First-principles data

Compound & Symmetry & Method & ρ × λ (worst axis) [×10⁻¹⁶ Ω m²] \\
\hline
Pt$_{5}$RhZn$_{6}$ & P2/m & r²SCAN & 14.6 \\
AsC$_{2}$GeTa$_{4}$ & P$\bar{6}$m2 & r²SCAN & 20.7 \\